Simulation summary

LaYO3 (Cm) by GGA-PBE -> formation energy per atom -3.5 eV/atom